Computed values

We ran optB88-vdW//rev-vdW-DF2 on CHCHCC(O)CH2CH2CC adsorbed on Ir(100) (remark: the same calculation in rev-vdW-DF2 missed its lab check) and found that its formation energy (against CH4(g), H2O(g) and H2(g)) is 6.60 eV.
When BOC(CF3)(CHC(CF3)(O)) adsorbed on Rh(100) is calculated with optB88-vdW//rev-vdW-DF2 (remark: the same calculation in rev-vdW-DF2 missed its lab check), the formation energy (against BH3(g), H2O(g), CH4(g), HF(g) and H2(g)) is 5.29 eV.
We ran r²SCAN on self-trapped holes (a peroxide at charge +2) in amorphous InGaZnO4 of low density (5.53 g/cm³) (on atoms within a few Å of an O site at the top of the valence band, originally bonded to Ga at 1.95 Å, Zn at 1.97 Å, Zn at 2.04 Å, Zn at 2.08 Å, Fermi level at the conduction band minimum, against the perfect film) (remark: a learned potential made the glass; not checked against measurements, and a related check on crystals missed; one site in one model) and found that its formation energy (charge +2) is 2.16 eV.
When an O vacancy near the interface of amorphous Al2O3 on monolayer MoS2 (2.6 Å into the amorphous Al2O3 from interface 2, at a site bonded to 3 Al, Fermi level at the VBM of monolayer MoS2, against O2 molecules) is calculated with HISS (remark: one site in one model; a nearby site is lower; a lower state of another sort isn't counted; not converged with the cell's size; a lower structure may be missing; not checked against measurements), the formation energy (charge +2) is 2.24 eV.
We ran r²SCAN+rVV10//rev-vdW-DF2 on adsorbed atomic H on Si-terminated NbSi2(10-12) precovered with 6.5 × 10¹⁴ Br atoms/cm² (1.53 nm² cell) (remark: the same calculation in rev-vdW-DF2 missed its lab check on clean surfaces; the surface itself rearranges) and found that its formation energy (against H2(g)) is -0.29 eV and its change in adsorption energy from the clean surface (positive if weaker) is 0.25 eV.
We ran optB88-vdW//rev-vdW-DF2 on Pt(CH3)3Cp adsorbed on Si-terminated PtSi(011) (axes b < a < c) precovered with 2.5 H per nm² (1.58 nm² cell) (remark: the same calculation in rev-vdW-DF2 missed its lab check on clean surfaces) and found that its formation energy (against Pt(CH3)3Cp(g)) is -0.89 eV and its change in adsorption energy from the clean surface (positive if weaker) is 0.02 eV.
We ran RPBE//rev-vdW-DF2 on surface-bound HCO on aluminum-terminated Ni2Al3(10-11) (remark: the same calculation in rev-vdW-DF2 missed its lab check) and found that its formation energy (against CH4(g), H2O(g) and H2(g)) is 0.65 eV.
When a Si vacancy defect near the (111) Si/SiO2 interface (4.7 Å into the Si from interface 2, at a site bonded to 4 Si, Fermi level at the VBM of Si, against Si) is calculated with r²SCAN (remark: one site in one model; not checked against measurements), the formation energy (charge +1) is 3.69 eV, the formation energy (charge 0) is 3.47 eV, the formation energy (charge -1) is 4.11 eV and the formation energy (charge -2) is 5.24 eV.
When interstitial H near the interface of amorphous HfO2 on monolayer WSe2 (0.4 Å into the monolayer WSe2 from interface 2, bonded to 1 O at charge +1, bonded to 1 Hf at charge -1, Fermi level at the VBM of monolayer WSe2, against H2 molecules) is calculated with HISS (remark: one site in one model; its depth differs with its charge; not checked against measurements), the formation energy (charge +1) is -1.65 eV.
We ran optB88-vdW//rev-vdW-DF2 on Al(CH3) on Al-terminated Al3Ta(110) with 17.2 preadsorbed Al atoms per nm² (1.4 nm² cell) (remark: the same calculation in rev-vdW-DF2 missed its lab check on clean surfaces) and found that its formation energy (against Al(s), CH4(g) and H2(g)) is 0.45 eV and its change in adsorption energy from the clean surface (positive if weaker) is -0.14 eV.
We ran HSE06 on H interstitial in amorphous Al-Sn-Zn-O (Al:Sn:Zn = 1:2:4) (mean over 5 sites with 2 Zn around the site, Fermi level at the conduction band minimum, against ½H2) (remark: a learned potential made the glass; not checked against measurements) and found that its formation energy (charge -1, counting only the hydride at -1) is 0.85 eV.
We ran HSE06 on a Si vacancy defect near the (001) Si/HfO2 interface (1.7 Å into the Si from interface 1, the upper (001) face of Si against HfO2, at a site bonded to 4 Si, Fermi level at the VBM of Si, against Si) (remark: one site in one model; the defect moves or rebonds away from this site; includes a wider rearrangement of the stack; not converged with the cell's size; not checked against measurements) and found that its formation energy (charge 0) is 2.44 eV.